Computed values

bare Rh(111), reaction AlCl3 → AlCl2* + Cl* (dissociative adsorption), 0.99 nm² cell by RPBE//r²SCAN+rVV10 (remark: not checked against measurements; its electronic state is in doubt; r2SCAN+rVV10's magnetism here may be an artefact) → E_ads before reaction (negative = bound) -0.89 eV, overall reaction energy, from the separated reactants to the product -0.85 eV, product energy referenced to the separated reactants, at the energetically preferred site found -0.99 eV
Sb substituting for Si at the Σ9 (221)[1-10] symmetric tilt grain boundary in fluorite CoSi2, one Si atom replaced by solute per 1.27 nm² of GB, 2.8 Å from the boundary plane by r2SCAN meta-GGA (remark: not checked against measurements) → segregation energy from substitutional solution in the CoSi2 bulk (negative when the solute is bound) 0.05 eV
W-doped polar orthorhombic (Pca2_1) Hf0.5Zr0.5O2 with W on 12.5% of the cation sites and compensating vacancies on 6.25% of the cation sites, zero stress, single Zr14Hf12W4O64 SQS, single domain, axis 1 ∥ long axis, axis 3 ∥ P (fluorite reference) by r2SCAN meta-GGA (remark: not checked against measurements; the polar phase is strongly distorted; uncertain, as one strain is very soft; functionals disagree widely) → piezoelectric strain coefficient d33 -3.3 pm/V
amorphous oxide of In and Ga in the atomic ratio 1:1, H atom (of a hydroxyl; nearest O at 1.011 and 1.62 Å; its O has Ga at 2.13 Å (which has 5 O), In at 2.24 Å (5 O), In at 2.36 Å (6 O), In at 2.57 Å (6 O)) at interstitial H (charge -1; as a hydroxyl; nearest metals Ga at 2.5 Å, In at 2.6 Å, In at 2.8 Å, In at 2.9 Å and In at 3.0 Å) by LAK on r²SCAN geometries (remark: such values missed their lab check, which had only other elements; a learned potential made the glass; metals trap two of the electrons, and in HSE06 such forms are almost never as stable as charge +1; includes a lasting rearrangement of the glass) → ²H quadrupole coupling constant C_Q 0.167 MHz, η (EFG) 0.07
aluminum impurity at the CSL Σ9 (114)[1-10] symmetric tilt boundary in fcc iridium, solute coverage of one atom per 1.25 nm² by RPBE (remark: the same calculation in r2SCAN missed its lab check) → minimum segregation energy over all sites, relative to a substitutional site in bulk Ir (negative if bound) -0.36 eV
Si vacancy with added 2 H near the interface of SiO2 on 4H-SiC(11-20), d = 2.3 Å into 4H-SiC from interface 1 by r2SCAN meta-GGA (remark: one site in one model; the defect moves or rebonds away from this site; a broken-symmetry spin state; not checked against measurements) → energy required to remove 2 H as free atoms, with the charge staying at 0 7.41 eV, binding energy (positive if bound) relative to 2 free H atoms (Fermi level at the VBM of 4H-SiC) 5.18 eV
Pca2₁ HfO2 with 12.5% Ce on the cation sites, zero stress, one Hf28Ce4O64 special quasirandom structure (SQS) by r²SCAN+rVV10 (remark: not checked against measurements) → K_VRH 221 GPa, Hill average of the shear modulus, μ_H 109 GPa
amorphous oxide with a metal composition of In:Ga:Zn = 1:2:1, O atom (bonded to 1 In, 1 Ga and 2 Zn; to 1 Ga and 2 Zn without the defect; 3.78 Å from the defect) at an O vacancy holding one H (charge -1; as H on metal; the missing O was bonded to 1 In, 2 Ga and 1 Zn; nearest metals Zn at 1.8 Å, In at 2.2 Å, Ga at 2.4 Å, Ga at 3.1 Å and Zn at 3.4 Å) by HSE06 on r²SCAN geometries (remark: such values missed their lab check; a learned potential made the glass; it may ionize in a larger cell; metals trap two of the electrons, and in HSE06 such forms are almost never as stable as charge +1) → electric quadrupole coupling constant C_Q of the O-17 nucleus 3.95 MHz
amorphous TiO2 with 4.1 OH groups per square nanometer and the Mo(CO)5 adsorbate left when Mo(CO)6 reacts and CO leaves, reaction Mo(CO)5* + H2 → Mo(CO)4(H2)* + CO, 1.46 nm² supercell by rev-vdW-DF2//r²SCAN+rVV10 (remark: not checked against measurements; one patch of a glass that a learned potential made) → adsorbed-product state energy with respect to the isolated reactants 0.80 eV, overall reaction energy, separated reactants to separated products 0.94 eV, desorption energy E_des of the gas-phase product 0.14 eV
the gas-phase dissociative electron attachment e⁻ + SbCl2(SMe) → SbCl2⁻ + SMe by r²SCAN-D4//ωB97X-D3(BJ) (remark: not checked against measurements; a ground state's spin is unsure) → thermochemical threshold at 0 K 0.73 eV
the gas-phase ion-pair formation e⁻ + AlMe2Cl → AlMeCl⁺ + CH3⁻ + e⁻ by r²SCAN-D4//ωB97X-D3(BJ) (remark: not checked against measurements) → thermochemical threshold at 0 K 10.46 eV
magnesium oxide (MgO) (Fm-3m, cubic), Ce(Mg) center, +2 charge state, excluding phonon scattering by free carriers by PBEsol (partly with r²SCAN force constants) + T-matrix and Boltzmann transport (remark: the same calculation in r2SCAN missed its lab check on dopants that give free carriers; the defect's scattering is probably a little low) → defect concentration at which κ_latt(300 K) is 10% below its defect-free value 1.4e+19 per cm³, defect concentration at which κ_latt(300 K) is 50% below its defect-free value 2.1e+20 per cm³
reaction NH3* → NH2* + H* on Ru(0001) precovered with 1.3 dmbd per nm², 1.59 nm² cell, dmbd: 2,3-dimethylbutadiene by harmonic transition-state theory on optB88-vdW//rev-vdW-DF2 (remark: the same calculation in rev-vdW-DF2 missed its lab check on clean surfaces' barriers; any barrier to entering the layer is left out) → common logarithm of the reaction probability per surface collision from the gas phase at 300 °C, layer blocking not included -3.4
(CH3)3CN* dissociation to CH3C(CH2)(CH3)N* + H* on Cl/Mo(110) with 7.1 Cl atoms/nm², surface cell area 1.12 nm² by RPBE//rev-vdW-DF2 (remark: the layer rearranges into a higher form than its reference, and a lower one may exist) → forward activation barrier from the adsorbed reactant 1.11 eV, E_a of the reverse step, with the products adsorbed apart as the reference 0.42 eV, ΔΔE_TS (covered − clean, each vs. gas phase) 2.02 eV
OH-terminated α-cristobalite SiO2(101) (4.9 single silanols/nm²), etch step (*O)3Si(OH) + HF(g) → (*O)2SiF(OH) + *OH (HF breaking the Si-O back bond, with a neighbouring group of the surface as the proton's relay), 1.63 nm² surface cell by RPBE//r²SCAN+rVV10 (remark: not checked against measurements) → E_ads before reaction (negative = bound) -0.40 eV, reaction energy ΔE_r from the isolated reactants to the product 0.56 eV, energy change of reaction from isolated reactants to product, best site found -0.09 eV
dititanium nitride (Ti2N) (P42/mnm, tetragonal), Al(N) center by optB86b-vdW on r²SCAN geometries (remark: not checked against measurements) → defect formation energy of dissolved Al, chemical potentials set by bulk Al and N2 7.74 eV
Lu-doped wurtzite Al0.83Sc0.17N with Lu on 16.7% of cation sites, zero external stress, random alloy modelled by one Al32Sc8Lu8N48 SQS, no domain walls by DFT (PBEsol) (remark: the same calculation in r2SCAN+rVV10 missed its lab check) → piezoelectric strain coefficient d33 23.2 pm/V, piezoelectric strain coefficient d31 -8.8 pm/V, piezoelectric strain coefficient d15 -3.2 pm/V, effective thin-film piezoelectric constant d33,f, clamped in plane, along c 11.94 pm/V
ordered In0.75Al0.25As (P-43m, cubic), Na(In) center, ordered compound, μ_i set to the pure elements by HSE06 hybrid DFT (remark: not checked against measurements) → defect formation energy E^f for a mid-gap Fermi level 2.18 eV, equilibrium charge state for a mid-gap Fermi level -2 e, defect formation energy at the valence band maximum (q = 0) 2.33 eV, defect formation energy at the valence band maximum (q = -1) 2.74 eV, defect formation energy at the valence band maximum (q = -2) 3.21 eV
gas-phase DEA channel TaO(OH)2 + e⁻ → TaO(OH)⁻ + OH by r²SCAN-D4//ωB97X-D3(BJ) (remark: not checked against measurements) → thermochemical threshold at 0 K 4.45 eV
amorphous InGaZnO4 (cooled at 270 K/ps), O atom (bonded to 2 In and 1 Ga; 3.28 Å from the defect) at an O vacancy holding two H (charge 0; as two H on metals; the missing O was bonded to 2 Ga and 1 Zn; nearest metals Zn at 1.8 Å, Ga at 2.0 Å, Ga at 2.2 Å, In at 3.6 Å and Zn at 3.7 Å) by r2SCAN meta-GGA (remark: such values missed their lab check; a learned potential made the glass; includes a lasting rearrangement of the glass) → electric quadrupole coupling constant C_Q of the O-17 nucleus 4.01 MHz, η (EFG) 0.23
reactant complex of the gas-phase ligand exchange Mo(CH2CHCH2)Cp(CO)2 + AlCl3 → MoCpCl(CO)2 + Al(CH2CHCH2)Cl2, singlet state by PBE0-D3(BJ)//ωB97X-D3(BJ) (remark: not checked against measurements) → relative enthalpy ΔH at 298 K (isolated reactants taken as zero) -103.4 kJ/mol
perovskite-type CaTiO3 in which yttrium replaces 2 of the calcium atoms and aluminum replaces 2 of the titanium atoms in 8 formula units, single SQS realization, relaxed to zero stress then held at constant strain, P1 symmetry, a ≤ b ≤ c in the pseudocubic frame, monodomain state at 0 K by r²SCAN+rVV10 with PBEsol's Born charges and ε∞ (remark: this method missed its lab check; the perovskite cell's tilts and polarity may come from its cation order; the cell is polar, so this may be a frozen ferroelectric's response; r2SCAN+rVV10 overestimates undoped CaTiO3's permittivity) → dielectric constant along a between fields of ±1 MV/cm 66.7, induced polarization P_ind (1 MV/cm, E ∥ a, stiffer sense) 5.80 μC/cm2, volumetric energy density on charging to 1 MV cm⁻¹ in the dielectrically stiffer sense along a 2.82 J/cm³, polarization change ΔP along a under 1 MV/cm applied in the dielectrically softer sense 5.83 μC/cm2, energy storage density at 1 MV/cm along the a axis, in the softer sense 2.79 J/cm³
fluorinated β-Ga2O3(010), with 11.6 F per nm², reaction GaH* + F* + SiH4(g) → GaH2* + SiH3F(g) at a top Ga atom (originally bonded to 3 F and 2 O), 1.37 nm² cell by r²SCAN+rVV10 (remark: not checked against measurements; a state may be metastable; the surface is metastable, as it has a lower form) → reaction energy of the ligand uptake step 0.44 eV
cubic gallium arsenide, Ru(i) center by r2SCAN meta-GGA → Bader charge on Ru for defect charge state q = +2 0.09 e, Bader charge on Ru for defect charge state q = +1 0.01 e, Bader charge on Ru for defect charge state q = 0 -0.06 e
ruthenium aluminide (RuAl) (Pm-3m, cubic), W(Al) center by DFT (PBEsol) (remark: not checked against measurements) → defect formation energy relative to the lowest-energy W site at the Ru-rich limit where a native defect becomes spontaneous 0.00 eV, defect formation energy relative to the lowest-energy W site at the Al-rich limit where a native defect becomes spontaneous 0.00 eV, defect formation energy relative to the lowest-energy W site, with chemical potentials halfway between their extremes 0.00 eV
Si(100)-(2×1), with one F on each dimer atom, etch step (*Si)2SiF2 + H(g) → (*Si)SiHF2 + *Si• (H• breaking the Si-Si back bond; once the site has reacted with 1 F2), 1.18 nm² cell by r²SCAN+rVV10 (remark: this method missed its lab check on barriers; no saddle was found; semilocal DFT tends to lower or remove radicals' barriers) → activation barrier relative to the initial state 0.00 eV
4H-silicon carbide, S(Si) center, quasi-cubic (k) Si site, total magnetic moment 0 μB for q = 0 and 1 μB for q = -1, metastable configuration for q = 0 by HISS (remark: such values missed their lab check) → Franck–Condon relaxation energy in charge state 0 after a vertical transition from charge state -1 0.59 eV, Huang–Rhys factor in charge state 0, starting from the geometry of charge state -1 7.1, effective phonon energy at charge 0, 0/-1 configuration coordinate 79 meV, Franck–Condon relaxation energy in charge state -1 after a vertical transition from charge state 0 0.53 eV, Huang–Rhys factor in charge state -1, starting from the geometry of charge state 0 7.0, effective phonon energy at charge -1, 0/-1 configuration coordinate 70 meV
gaseous RhCl(CO), name: carbonylchlororhodium by PBE0-D3(BJ)//ωB97X-D3(BJ) (remark: not checked against measurements; a ground state's spin is unsure) → ionization energy without geometry relaxation 9.62 eV, adiabatic ionization potential 9.19 eV, vertical electron affinity (VEA) 2.49 eV, adiabatic electron affinity (AEA) 2.68 eV
atomic Cl adsorbed on Cu(100), with half a layer of Cl in fourfold hollows (c(2×2)), adsorbate surface density 0.99 × 10¹⁸ m⁻² by RPBE (remark: not checked against measurements) → E_ad (negative values indicate attraction to the surface) -1.29 eV, adsorption energy relative to ½ Cl2 0.00 eV
Si-site vacancy at the Ni/Si-terminated surface of the MnP-type NiSi(010) slab, without surface reconstruction by RPBE + transition-state theory with r²SCAN vibrations (remark: the same calculation in r2SCAN missed its lab check on pure metals' adatoms; its lowest form is 2 × Si vacancy plus Si on Ni's site plus Ni adatom; a lower form of the defect may exist; this ideal face wouldn't be stable in equilibrium) → log10 of the defect diffusion coefficient in cm²/s at 300 °C perpendicular to [100] -9.2, log10 of the surface-layer thickness–diffusivity product for mass transport (δD, cm^3 s^-1), 100 °C, across [100], at exact stoichiometry -29.7, log10 of the surface-layer thickness–diffusivity product for mass transport (δD, cm^3 s^-1), 300 °C, across [100], at exact stoichiometry -22.4, log10 of the surface-layer thickness–diffusivity product for mass transport (δD, cm^3 s^-1), 400 °C, across [100], at exact stoichiometry -20.4
gas-phase dissociative electron attachment e⁻ + NEt2 → NEt + C2H5⁻, parent molecule: diethylaminyl radical by r²SCAN-D4//ωB97X-D3(BJ) (remark: not checked against measurements) → thermochemical threshold at 0 K 3.36 eV
monoclinic hafnium oxide, C(i) center, charge +4, atom: Hf with 7 O at 2.06 to 2.27 Å and 1 C at 2.66 Å, 2.7 Å from the defect by r²SCAN ΔSCF (remark: such values missed their lab check, which had only other elements; the frozen core may make Hf's shifts 10 to 20% too large) → Hf 4f binding energy shift with respect to the pristine bulk 1.10 eV, Hf 4f initial-state CLS vs. defect-free bulk 1.09 eV, final-state term of the Hf 4f CLS (referenced to the defect-free bulk) 0.01 eV